Within QSGW, CuAu-ordered In₀.₅Ga₀.₅Sb in P4̄m2 is found to have a calculated bandgap energy of 0.51 eV. In experiments on In0.5Ga0.5Sb (alloy, F-43m), the band gap is 0.43 eV. NdDyTe2 in R-3m was studied in r2SCAN+rVV10, where its mean atomic volume equals 30.1 Å³/atom.